r2SCAN+U run on MgNiFe4O8 (magnesium nickel iron oxide) (space group C2/m, No. 12), calculated at 600 K finished: median free path (heat carriers) = 55 nm, median speed (heat carriers) = 4.0 km/s, median lifetime (heat carriers) = 12 ps
r2SCAN+rVV10 run on Sr2SiTe2Se2 (space group P21/m, No. 11), calculated at 300 K finished: frequency below which heat is carried in 100 nm grains (50%) = 49 cm-1, frequency below which heat is carried in 100 nm grains (90%) = 138 cm-1